hexagonal antiperovskite Ba3NSb (11-20), thickness t = 11.4 Å by RPBE (remark: doubtful: it includes the strain energy of another functional's geometry) => surface formation energy 0.53 J/m2
rhombohedral Pb4SnSe5 (11-20) in No. 166, thickness t = 4.4 Å by PBE => surface formation energy 0.17 J/m2
4H-Ag (0001), thickness t = 16.4 Å by r²SCAN => surface formation energy 0.91 J/m2 [measured: Ag (Fm-3m): mean surface energy 1.13 J/m² (solid-vapor)]
ZrTiN in Cmmm, (010) surface, 15.4 Å film by SevenNet-l3i5 (machine-learned potential) => surface formation energy 1.47 J/m2